Relaxed structures from a DFT study of InMe3 adsorbed on GaAs(110), with one OH on each top Ga and one H on each top As

They can include metastable forms and reference structures, such as a clean host or a free molecule. Learned potentials proposed many of the starting structures, and made any amorphous part.

A slab (As30C3Ga30H33InO12), relaxed in r2SCAN+rVV10 with the first 42 atoms held:
109
Lattice="11.9803 0 0 0 11.2952 0 0 0 33" pbc="T T F"
H 0.693 4.458 5.005
H 4.683 4.457 5.003
H 8.671 4.458 5
H 0.688 10.106 5.002
H 4.677 10.106 5
H 8.676 10.107 5.001
O 3.862 4.509 5.504
O 7.853 4.507 5.505
O 11.853 4.505 5.507
O 3.858 10.156 5.505
O 7.857 10.155 5.505
O 11.848 10.156 5.504
H 2.028 2.266 5.864
H 6.022 2.264 5.863
H 10.014 2.266 5.864
H 2.027 7.912 5.863
H 6.022 7.912 5.863
H 10.016 7.911 5.863
Ga 0.007 5.607 6.942
Ga 4 5.609 6.94
Ga 7.993 5.608 6.941
Ga 0.006 11.257 6.94
Ga 3.999 11.257 6.94
Ga 7.994 11.256 6.94
As 2.003 1.36 7.065
As 5.997 1.359 7.064
As 9.991 1.36 7.066
As 2.004 7.007 7.065
As 5.997 7.007 7.065
As 9.991 7.006 7.065
Ga 1.995 2.848 9.015
Ga 5.989 2.847 9.014
Ga 9.982 2.848 9.015
As 0 4.254 8.992
As 3.993 4.253 8.988
As 7.986 4.253 8.988
Ga 1.995 8.495 9.015
Ga 5.989 8.495 9.014
Ga 9.983 8.493 9.014
As -0.001 9.901 8.988
As 3.993 9.901 8.988
As 7.987 9.9 8.988
Ga 3.996 0 10.993
Ga 7.982 0.002 10.995
Ga 11.977 0.012 10.982
As 1.999 1.414 10.999
As 5.988 1.421 10.986
As 9.98 1.416 11
Ga 0 5.63 11.014
Ga 3.98 5.66 10.986
Ga 7.999 5.66 10.981
As 1.986 7.067 10.99
As 5.99 7.059 10.994
As 9.993 7.068 10.994
Ga 5.992 2.92 12.911
Ga 2.004 2.813 13.003
Ga 9.98 2.816 13.005
As 0.003 4.227 13.03
As 3.969 4.267 12.989
As 8.014 4.265 12.974
Ga 1.986 8.5 12.965
Ga 5.99 8.456 12.999
Ga 9.98 8.503 12.971
As 4.003 9.887 12.992
As 7.97 9.895 13.002
As 11.976 9.906 12.973
As 6.003 1.487 14.853
As 6.006 6.941 14.942
As 1.997 7.037 14.912
As 9.991 7.033 14.917
As 2.021 1.302 14.97
As 9.986 1.309 14.97
Ga 3.964 5.59 15.048
Ga 8.036 5.58 15.042
Ga 0.01 11.185 15.049
Ga 4.089 11.291 14.997
Ga 7.92 11.284 15.015
Ga 0.002 5.636 15.052
H 5.982 2.37 16.07
H 6.049 7.851 16.137
H 10.009 7.944 16.114
H 1.969 7.968 16.093
H 2.065 2.229 16.154
H 9.991 2.233 16.157
O 11.965 9.919 16.342
O 3.778 4.381 16.389
O 8.101 4.411 16.424
H 5.497 10.117 16.439
O 7.441 10.124 16.356
O 4.517 10.162 16.404
O 11.816 4.565 16.508
H 0.68 4.415 16.947
H 8.917 4.506 16.926
H 0.345 10.228 17.181
H 7.676 10.407 17.247
H 3.903 4.796 17.25
H 4.194 7.125 17.499
H 1.954 0.135 17.821
H 2.612 7.147 18.31
C 3.655 7.458 18.389
In 3.904 9.634 18.564
C 2.132 10.9 18.76
H 6.099 11.266 18.924
H 1.248 10.31 19.016
H 6.608 9.57 19.124
H 4.102 6.967 19.257
C 5.829 10.3 19.357
H 2.265 0.36 19.537
H 5.803 10.421 20.442

A slab (As30C3Ga30H33InO12), relaxed in r2SCAN+rVV10 with the first 42 atoms held:
109
Lattice="11.9803 0 0 0 11.2952 0 0 0 33" pbc="T T F"
H 0.693 4.458 5.005
H 4.683 4.457 5.003
H 8.671 4.458 5
H 0.688 10.106 5.002
H 4.677 10.106 5
H 8.676 10.107 5.001
O 3.862 4.509 5.504
O 7.853 4.507 5.505
O 11.853 4.505 5.507
O 3.858 10.156 5.505
O 7.857 10.155 5.505
O 11.848 10.156 5.504
H 2.028 2.266 5.864
H 6.022 2.264 5.863
H 10.014 2.266 5.864
H 2.027 7.912 5.863
H 6.022 7.912 5.863
H 10.016 7.911 5.863
Ga 0.007 5.607 6.942
Ga 4 5.609 6.94
Ga 7.993 5.608 6.941
Ga 0.006 11.257 6.94
Ga 3.999 11.257 6.94
Ga 7.994 11.256 6.94
As 2.003 1.36 7.065
As 5.997 1.359 7.064
As 9.991 1.36 7.066
As 2.004 7.007 7.065
As 5.997 7.007 7.065
As 9.991 7.006 7.065
Ga 1.995 2.848 9.015
Ga 5.989 2.847 9.014
Ga 9.982 2.848 9.015
As 0 4.254 8.992
As 3.993 4.253 8.988
As 7.986 4.253 8.988
Ga 1.995 8.495 9.015
Ga 5.989 8.495 9.014
Ga 9.983 8.493 9.014
As -0.001 9.901 8.988
As 3.993 9.901 8.988
As 7.987 9.9 8.988
Ga 3.996 -0.001 10.993
Ga 7.982 0.002 10.995
Ga 11.978 0.011 10.982
As 1.999 1.414 10.999
As 5.988 1.421 10.986
As 9.98 1.416 11
Ga 0.001 5.63 11.014
Ga 3.98 5.66 10.986
Ga 7.999 5.66 10.981
As 1.987 7.067 10.991
As 5.99 7.059 10.995
As 9.993 7.068 10.993
Ga 5.993 2.921 12.91
Ga 2.005 2.812 13.004
Ga 9.981 2.817 13.004
As 0.004 4.227 13.03
As 3.969 4.266 12.988
As 8.014 4.266 12.974
Ga 1.987 8.498 12.967
Ga 5.991 8.456 13
Ga 9.981 8.504 12.969
As 4.003 9.886 12.993
As 7.971 9.895 13.002
As 11.977 9.905 12.974
As 6.005 1.488 14.852
As 6.008 6.941 14.942
As 1.998 7.034 14.916
As 9.991 7.035 14.915
As 2.022 1.3 14.971
As 9.986 1.31 14.969
Ga 3.966 5.588 15.048
Ga 8.037 5.581 15.042
Ga 0.009 11.185 15.05
Ga 4.091 11.292 14.998
Ga 7.921 11.285 15.014
Ga 0.001 5.636 15.052
H 5.983 2.371 16.069
H 6.05 7.85 16.138
H 10.009 7.946 16.111
H 1.971 7.965 16.097
H 2.066 2.23 16.155
H 9.992 2.234 16.156
O 11.958 9.916 16.34
O 3.788 4.374 16.387
O 8.107 4.416 16.427
H 5.505 10.12 16.436
O 7.446 10.125 16.356
O 4.525 10.164 16.404
O 11.802 4.564 16.506
H 8.93 4.506 16.92
H 0.66 4.415 16.955
H 3.916 4.786 17.249
H 0.328 10.226 17.183
H 7.676 10.412 17.246
H 4.199 7.118 17.501
H 1.954 0.103 17.791
H 2.621 7.149 18.319
C 3.666 7.455 18.393
In 3.917 9.632 18.563
C 2.143 10.897 18.744
H 6.105 11.273 18.926
H 1.264 10.309 19.023
H 6.622 9.578 19.128
H 4.115 6.964 19.26
C 5.838 10.305 19.359
H 2.278 0.378 19.498
H 5.809 10.426 20.444

A slab (As30C3Ga30H33InO12), relaxed in r2SCAN+rVV10 with the first 42 atoms held:
109
Lattice="11.9803 0 0 0 11.2952 0 0 0 33" pbc="T T F"
H 0.693 4.458 5.005
H 4.683 4.457 5.003
H 8.671 4.458 5
H 0.688 10.106 5.002
H 4.677 10.106 5
H 8.676 10.107 5.001
O 3.862 4.509 5.504
O 7.853 4.507 5.505
O 11.853 4.505 5.507
O 3.858 10.156 5.505
O 7.857 10.155 5.505
O 11.848 10.156 5.504
H 2.028 2.266 5.864
H 6.022 2.264 5.863
H 10.014 2.266 5.864
H 2.027 7.912 5.863
H 6.022 7.912 5.863
H 10.016 7.911 5.863
Ga 0.007 5.607 6.942
Ga 4 5.609 6.94
Ga 7.993 5.608 6.941
Ga 0.006 11.257 6.94
Ga 3.999 11.257 6.94
Ga 7.994 11.256 6.94
As 2.003 1.36 7.065
As 5.997 1.359 7.064
As 9.991 1.36 7.066
As 2.004 7.007 7.065
As 5.997 7.007 7.065
As 9.991 7.006 7.065
Ga 1.995 2.848 9.015
Ga 5.989 2.847 9.014
Ga 9.982 2.848 9.015
As 0 4.254 8.992
As 3.993 4.253 8.988
As 7.986 4.253 8.988
Ga 1.995 8.495 9.015
Ga 5.989 8.495 9.014
Ga 9.983 8.493 9.014
As -0.001 9.901 8.988
As 3.993 9.901 8.988
As 7.987 9.9 8.988
Ga 3.997 0.006 10.99
Ga 11.97 0.01 10.982
As 1.995 1.414 11.003
As 5.994 1.415 10.975
As 9.977 1.418 10.999
Ga 0.003 5.629 11.014
Ga 3.977 5.655 10.992
Ga 8 5.67 10.974
As 1.988 7.071 10.992
As 5.984 7.061 10.998
As 9.997 7.066 10.996
Ga 7.989 11.285 11.001
Ga 5.992 2.927 12.881
Ga 1.989 8.535 12.947
Ga 1.996 2.808 13.014
Ga 9.981 2.821 13.002
As 0.003 4.23 13.03
As 3.966 4.266 12.999
As 8.012 4.267 12.958
Ga 5.982 8.463 13.002
Ga 9.99 8.459 13.004
As 4.009 9.91 13.002
As 7.986 9.868 13.004
As 11.96 9.904 12.972
As 6.029 1.49 14.808
As 1.991 7.079 14.881
Ga 4.096 0.036 15.002
As 2 1.292 14.984
As 9.982 1.32 14.966
Ga 8.002 5.557 15.026
As 5.987 6.949 14.951
As 10.001 6.966 14.963
Ga 7.931 11.276 14.999
Ga 0.057 5.606 15.077
Ga 3.929 5.627 15.054
Ga 11.97 11.175 15.053
H 6.074 2.378 16.019
H 9.999 7.898 16.145
H 1.992 7.975 16.089
H 1.991 2.223 16.166
H 9.968 2.244 16.154
H 6.018 7.851 16.154
O 7.942 4.299 16.336
O 11.832 9.894 16.32
O 7.428 10.132 16.347
O 0.204 4.51 16.505
O 3.465 4.62 16.49
H 5.481 10.134 16.46
O 4.512 10.286 16.476
H 1.123 4.501 16.808
H 4.174 4.182 16.976
H 8.305 4.599 17.174
H 0.277 10.115 17.159
H 7.778 10.333 17.221
H 4.033 2.197 17.414
H 1.926 9.542 18.187
C 4.514 1.89 18.345
H 5.575 2.146 18.301
H 1.467 11.274 18.281
In 4.177 11.034 18.641
C 2.066 10.477 18.733
H 5.951 8.952 18.829
H 4.053 2.457 19.157
C 5.771 9.811 19.481
H 6.699 10.379 19.574
H 1.713 10.33 19.755
H 5.513 9.429 20.469

A slab (As30C3Ga30H33InO12), relaxed in r2SCAN+rVV10 with the first 42 atoms held:
109
Lattice="11.9803 0 0 0 11.2952 0 0 0 33" pbc="T T F"
H 0.693 4.458 5.005
H 4.683 4.457 5.003
H 8.671 4.458 5
H 0.688 10.106 5.002
H 4.677 10.106 5
H 8.676 10.107 5.001
O 3.862 4.509 5.504
O 7.853 4.507 5.505
O 11.853 4.505 5.507
O 3.858 10.156 5.505
O 7.857 10.155 5.505
O 11.848 10.156 5.504
H 2.028 2.266 5.864
H 6.022 2.264 5.863
H 10.014 2.266 5.864
H 2.027 7.912 5.863
H 6.022 7.912 5.863
H 10.016 7.911 5.863
Ga 0.007 5.607 6.942
Ga 4 5.609 6.94
Ga 7.993 5.608 6.941
Ga 0.006 11.257 6.94
Ga 3.999 11.257 6.94
Ga 7.994 11.256 6.94
As 2.003 1.36 7.065
As 5.997 1.359 7.064
As 9.991 1.36 7.066
As 2.004 7.007 7.065
As 5.997 7.007 7.065
As 9.991 7.006 7.065
Ga 1.995 2.848 9.015
Ga 5.989 2.847 9.014
Ga 9.982 2.848 9.015
As 0 4.254 8.992
As 3.993 4.253 8.988
As 7.986 4.253 8.988
Ga 1.995 8.495 9.015
Ga 5.989 8.495 9.014
Ga 9.983 8.493 9.014
As -0.001 9.901 8.988
As 3.993 9.901 8.988
As 7.987 9.9 8.988
Ga 3.984 0.01 10.981
Ga 7.99 0.006 10.99
As 1.991 1.418 10.999
As 5.989 1.413 11.002
As 9.988 1.415 10.976
Ga 3.996 5.628 11.011
Ga 0.014 5.671 10.977
Ga 7.97 5.655 10.991
As 2.011 7.066 10.996
As 5.981 7.071 10.991
As 9.978 7.061 10.999
Ga 0.002 11.286 11.002
Ga 9.986 2.928 12.882
Ga 5.983 8.535 12.946
Ga 1.995 2.82 13.003
Ga 5.99 2.809 13.012
As 3.997 4.23 13.029
As 0.026 4.267 12.96
As 7.96 4.266 12.998
Ga 2.005 8.459 13.004
Ga 9.975 8.463 13.003
As -0.001 9.868 13.005
As 3.974 9.904 12.972
As 8.002 9.911 13.002
As 10.023 1.49 14.807
As 5.984 7.08 14.88
Ga 8.089 0.037 15.002
As 1.996 1.319 14.967
As 5.995 1.294 14.985
Ga 0.016 5.557 15.028
As 9.98 6.949 14.952
As 2.015 6.966 14.964
Ga 11.925 11.276 15
Ga 4.051 5.606 15.077
Ga 7.922 5.627 15.054
Ga 3.985 11.175 15.053
H 10.068 2.379 16.018
H 2.015 7.898 16.145
H 5.985 7.974 16.089
H 1.982 2.244 16.154
H 5.986 2.226 16.166
H 10.009 7.851 16.156
O 11.937 4.3 16.338
O 3.852 9.894 16.32
O 11.42 10.132 16.346
O 4.196 4.51 16.504
O 7.457 4.62 16.489
H 9.476 10.136 16.458
O 8.507 10.287 16.476
H 5.114 4.501 16.81
H 8.166 4.181 16.974
H 0.323 4.6 17.176
H 4.275 10.117 17.16
H 11.765 10.334 17.222
H 8.034 2.203 17.41
H 5.922 9.55 18.192
C 8.518 1.895 18.34
H 9.579 2.148 18.292
H 5.467 11.283 18.283
In 8.177 11.039 18.638
C 6.065 10.486 18.737
H 9.96 8.961 18.831
H 8.062 2.463 19.154
C 9.776 9.821 19.479
H 10.701 10.395 19.57
H 5.714 10.343 19.759
H 9.52 9.442 20.469

A slab (As30C3Ga30H33InO12), relaxed in r2SCAN+rVV10 with the first 42 atoms held:
109
Lattice="11.9803 0 0 0 11.2952 0 0 0 33" pbc="T T F"
H 0.693 4.458 5.005
H 4.683 4.457 5.003
H 8.671 4.458 5
H 0.688 10.106 5.002
H 4.677 10.106 5
H 8.676 10.107 5.001
O 3.862 4.509 5.504
O 7.853 4.507 5.505
O 11.853 4.505 5.507
O 3.858 10.156 5.505
O 7.857 10.155 5.505
O 11.848 10.156 5.504
H 2.028 2.266 5.864
H 6.022 2.264 5.863
H 10.014 2.266 5.864
H 2.027 7.912 5.863
H 6.022 7.912 5.863
H 10.016 7.911 5.863
Ga 0.007 5.607 6.942
Ga 4 5.609 6.94
Ga 7.993 5.608 6.941
Ga 0.006 11.257 6.94
Ga 3.999 11.257 6.94
Ga 7.994 11.256 6.94
As 2.003 1.36 7.065
As 5.997 1.359 7.064
As 9.991 1.36 7.066
As 2.004 7.007 7.065
As 5.997 7.007 7.065
As 9.991 7.006 7.065
Ga 1.995 2.848 9.015
Ga 5.989 2.847 9.014
Ga 9.982 2.848 9.015
As 0 4.254 8.992
As 3.993 4.253 8.988
As 7.986 4.253 8.988
Ga 1.995 8.495 9.015
Ga 5.989 8.495 9.014
Ga 9.983 8.493 9.014
As -0.001 9.901 8.988
As 3.993 9.901 8.988
As 7.987 9.9 8.988
Ga -0.001 0.002 10.993
As 1.999 1.41 10.998
As 5.988 1.401 10.987
As 9.977 1.41 10.984
Ga 4.006 5.64 11.001
Ga 0.011 5.677 10.976
Ga 7.963 5.67 10.975
As 2.012 7.071 10.994
As 5.98 7.086 11.004
As 9.977 7.065 10.991
Ga 3.992 11.281 11.007
Ga 7.982 11.28 11.007
Ga 6.003 2.846 12.947
Ga 9.977 2.942 12.878
Ga 2.002 2.846 12.972
As 4.002 4.246 13.012
As 0.021 4.275 12.966
As 7.963 4.289 12.972
Ga 2.006 8.486 12.986
Ga 9.97 8.467 12.992
As 4.011 9.878 13.018
As 7.972 9.872 13.018
As 11.972 9.875 12.995
Ga 5.986 8.399 13.08
As 9.991 1.496 14.817
As 1.975 1.332 14.924
As 6 1.348 14.908
As 2.018 6.949 14.904
As 9.922 6.937 14.916
Ga 8.061 0.034 14.984
Ga 11.888 0 14.98
Ga 4.136 5.648 15.039
Ga 11.958 5.598 15.028
Ga 7.791 5.655 15.016
Ga 3.986 11.245 15.044
As 5.965 7.207 15.177
H 1.994 2.23 16.134
H 6.03 2.265 16.103
H 10.033 2.349 16.057
H 1.987 7.856 16.115
H 9.955 7.853 16.115
O 3.971 4.536 16.481
O 7.668 4.54 16.461
O 11.88 4.521 16.491
H 11.849 9.475 16.527
O 11.413 10.332 16.476
H 4.967 9.58 16.611
O 8.419 10.43 16.574
H 9.387 10.346 16.672
H 8.527 4.233 16.769
C 4.127 10.263 16.785
H 0.774 4.375 16.867
H 4.831 4.425 16.901
H 3.223 9.71 17.036
H 6.941 8.021 17.118
H 7.725 9.4 17.324
H 4.335 11.045 17.52
O 7.208 8.646 17.831
H 4.279 6.977 18.081
H 6.713 0.269 18.983
In 5.457 9.21 18.982
C 4.335 7.406 19.082
H 3.329 7.589 19.456
H 4.837 6.697 19.739
C 6.13 11.074 19.764
H 5.295 0.415 20.053
H 6.769 10.91 20.631

The free adsorbate (C3H9In), relaxed in r2SCAN+rVV10:
13
C3H9In
In -0.007 -0.004 -0.003
C -0.239 -2.11 -0.467
H 0.457 -2.4 -1.256
H -1.252 -2.349 -0.785
H 0 -2.708 0.414
C 1.95 0.778 0.51
H 2.748 0.092 0.227
H 2.003 0.939 1.589
H 2.12 1.741 0.026
C -1.718 1.329 -0.045
H -1.89 1.659 -1.072
H -2.62 0.82 0.295
H -1.552 2.213 0.569
